Computed values

Q: What does rev-vdW-DF2 give for the band of the O-H stretch of OH bonded to Si (one mode per cell) at the reacting site before the step O-SiMe3* + MgCp2 → O-Mg(C5H5)* + Si(C5H5)Me3 (earlier: SiMe3(NMe2) binds at O-H and loses NMe2 as HNMe2) on hydroxylated α-cristobalite SiO2(101) (single silanols, 4.9 OH/nm²) (1.6 nm² cell)?
A: The average interatomic distance in the bonds that stretch is 0.974 angstrom.

Task: estimate the rev-vdW-DF2 result for the band of the O-H stretch of OH bonded to Si (one mode per cell) at the reacting site after the step H2O(g) → OH* + H* (at the two atoms of one dimer (bare Si and bare Ge)) on clean Si(001)-2×1 (2.4 nm² cell) (remark: the product may have lower forms).
Answer: average interatomic distance in the bonds that stretch 0.973 angstrom